DFT results

Task: estimate the LDA result for the V_{Se}⁰ defect in zinc-blende mercuric selenide (F-43m) (32-atom cell, Hg-rich) (remark: doubtful: it includes the strain energy of another functional's geometry).
Answer: formation energy 1.52 eV

Task: estimate the PBEsol+D3 result for the V_{P}⁰ defect in In2AlPAs2 (Cm) (30-atom cell, from the pure elements) (remark: doubtful: it includes the strain energy of another functional's geometry).
Answer: formation energy 3.11 eV

Q: What does PBE+D3(BJ) give for the V_{Ga}⁰ defect (site 4 of 4) in ordered GaSe0.25S0.75 (Pm) (32-atom cell, from the pure elements) (remark: doubtful: it includes the strain energy of another functional's geometry)?
A: The formation energy is 2.90 eV.

Q: What does LDA give for the V_{Ge}⁰ defect (site 1 of 2) in CuGaGe2O6 (R3) (40-atom cell, from the pure elements)?
A: The formation energy is 2.78 eV.

Q: What does r2SCAN give for a neutral Ga vacancy (next to 1 N and 3 P) in GaAlNP (P3m1) (under -1% of biaxial strain in the (0001) plane (on the ordered crystal's own axes), 32-atom cell, from the pure elements) (remark: doubtful: it includes the strain energy of another functional's geometry)?
A: The formation energy is -0.39 eV.

Q: What does PBE give for a neutral Se-on-Hg antisite in CdHgSSe (Pmm2) (32-atom cell, from the pure elements)?
A: The formation energy is 1.73 eV.

Task: estimate the MACE-MPA-0 (machine-learned potential) result for the Te_{Sb}⁰ defect in SbTe2 (P-3m1) (27-atom cell, Te-rich) (remark: doubtful: it relaxed to a cell whose proportions differ from the given one's by over 8%).
Answer: formation energy -0.04 eV

Q: What does PET-OMat-S (machine-learned potential) give for the V_{Br}⁰ defect (6-fold site) in ordered Cs0.5Li0.5Br (P4/nmm) (32-atom cell, from the pure elements)?
A: The formation energy is 3.68 eV.

Task: estimate the RPBE result for the Sn_{Se}⁰ defect in SnCdSeTe (R3m) (28-atom cell, from the pure elements) (remark: doubtful: it includes the strain energy of another functional's geometry).
Answer: formation energy 1.64 eV

Q: What does LDA give for the N_{i}⁰ defect in boron nitride (P-6m2) (48-atom cell, B-rich) (remark: doubtful: it includes the strain energy of another functional's geometry)?
A: The formation energy is 7.50 eV.

Q: What does LDA give for the O_{i}⁰ defect in CuIn2O4 (Fd-3m) (28-atom cell, from the pure elements) (remark: doubtful: it includes the strain energy of another functional's geometry)?
A: The formation energy is 0.32 eV.

Q: What does SevenNet-0 (machine-learned potential) give for the V_{Ga}⁰ defect in Ga2AlN3 (Imm2) (30-atom cell, from the pure elements)?
A: The formation energy is 7.55 eV.

Q: What does PBE give for the Sn_{Si}⁰ defect in ordered Sn0.5Ge0.25Si0.25 (R3m) (28-atom cell, from the pure elements)?
A: The formation energy is -0.16 eV.

Task: estimate the LDA result for the O_{i}⁰ defect in ordered Ga0.5Al0.5P0.5As0.5 (Pmm2) (32-atom cell, from the pure elements) (remark: doubtful: it includes the strain energy of another functional's geometry).
Answer: formation energy -2.40 eV

Task: estimate the r²SCAN+rVV10 result for the Li_{In}⁰ defect in Li2AgIn (F-43m) (32-atom cell, from the pure elements) (remark: doubtful: it includes the strain energy of another functional's geometry).
Answer: formation energy 0.90 eV

Q: What does SevenNet-l3i5 (machine-learned potential) give for the V_{Hf}⁰ defect (site 4 of 4) in Hf2CN (P2/m) (24-atom cell, from the pure elements)?
A: The formation energy is 5.53 eV.